With r2SCAN+DMFT at 600 K, paramagnetic, with an assumed rate for phonons, we obtain for Pb4Ru4O13 (F-43m) (double counting: following, bands: r2scan, kelvin: 600) a dc resistivity ρ at T = 600 K (DMFT) of 123 μΩ·cm.